Sc2SiO5 (space group I41/amd) / r2SCAN meta-GGA / ε∞: 3.50 / ionic permittivity: 9.72 / refractive index: 1.87 / n_max − n_min: 0.063 / reflectance R (hν < Eg): 0.092 / electronic polarizability: 10.8 Å³ per formula unit; vs expt.: Sc2SiO5 (monoclinic C2/c): refractive index 1.84 (single crystal, middle principal value)
RbLaSe2 (space group R-3m) / HSE06 hybrid DFT / ε∞: 4.67 / refractive index: 2.16 / n_max − n_min: 0.247 / reflectance R (hν < Eg): 0.135 / electronic polarizability: 17.7 Å³ per formula unit
O3-type NaCrS2 (space group R-3m) / r2SCAN and HSE06 / ε∞: 6.25 / ionic permittivity: 4.15 / refractive index: 2.50 / n_max − n_min: 0.568 / reflectance R (hν < Eg): 0.184 / electronic polarizability: 10.9 Å³ per formula unit
Ti(N3)Cl3 (space group P-1) / r2SCAN and r2SCAN+rVV10 / ε∞: 3.68 / ionic permittivity: 2.22 / refractive index: 1.92 / n_max − n_min: 0.226 / reflectance R (hν < Eg): 0.099 / electronic polarizability: 15.6 Å³ per formula unit
KNaEuTaO5 (space group P4/nmm) / HSE06 hybrid DFT / ε∞: 3.22 / refractive index: 1.79 / n_max − n_min: 0.059 / reflectance R (hν < Eg): 0.081 / electronic polarizability: 13.5 Å³ per formula unit
MgCdS2 (space group I-42d) / r2SCAN meta-GGA / ε∞: 4.50 / ionic permittivity: 2.99 / refractive index: 2.12 / n_max − n_min: 0.001 / reflectance R (hν < Eg): 0.129 / electronic polarizability: 12.3 Å³ per formula unit
Rb2Pd3S4 (space group Fddd) / r2SCAN meta-GGA / ε∞: 5.95 / ionic permittivity: 3.58 / refractive index: 2.44 / n_max − n_min: 0.517 / reflectance R (hν < Eg): 0.175 / electronic polarizability: 33.4 Å³ per formula unit
Rb3AlO3 (space group C2/m) / HSE06 hybrid DFT / ε∞: 2.68 / refractive index: 1.64 / n_max − n_min: 0.019 / reflectance R (hν < Eg): 0.058 / electronic polarizability: 11.7 Å³ per formula unit
BaCaPdO3 (space group C2/m) / HSE06 hybrid DFT / ε∞: 4.82 / refractive index: 2.20 / n_max − n_min: 0.239 / reflectance R (hν < Eg): 0.140 / electronic polarizability: 12.2 Å³ per formula unit
LiCaSb (space group Pnma) / HSE06 hybrid DFT / ε∞: 8.92 / refractive index: 2.99 / n_max − n_min: 0.044 / reflectance R (hν < Eg): 0.248 / electronic polarizability: 12.8 Å³ per formula unit
BiCuOS (space group P4/nmm) / HSE06 hybrid DFT / ε∞: 9.34 / refractive index: 3.06 / n_max − n_min: 0.190 / reflectance R (hν < Eg): 0.257 / electronic polarizability: 11.3 Å³ per formula unit
rock-salt CaTe (space group Fm-3m) / r2SCAN and r2SCAN+rVV10 / ε∞: 5.92 / ionic permittivity: 5.30 / refractive index: 2.43 / n_max − n_min: 0.000 / reflectance R (hν < Eg): 0.174 / electronic polarizability: 9.49 Å³ per formula unit
CaV2O4 (space group C2221) / r2SCAN+U and HSE06 / ε∞: 4.93 / ionic permittivity: 10.1 / refractive index: 2.22 / n_max − n_min: 0.161 / reflectance R (hν < Eg): 0.144 / electronic polarizability: 10.0 Å³ per formula unit
InSnAsSe (space group P3m1) / r2SCAN and r2SCAN+rVV10 / ε∞: 11.1 / ionic permittivity: 2.08 / refractive index: 3.33 / n_max − n_min: 0.125 / reflectance R (hν < Eg): 0.290 / electronic polarizability: 21.4 Å³ per formula unit
K3BAs2 (space group C2/c) / HSE06 hybrid DFT / ε∞: 4.36 / refractive index: 2.09 / n_max − n_min: 0.537 / reflectance R (hν < Eg): 0.124 / electronic polarizability: 22.9 Å³ per formula unit
SrSn2O3 (space group Pcca) / HSE06 hybrid DFT / ε∞: 3.80 / refractive index: 1.95 / n_max − n_min: 0.176 / reflectance R (hν < Eg): 0.104 / electronic polarizability: 15.5 Å³ per formula unit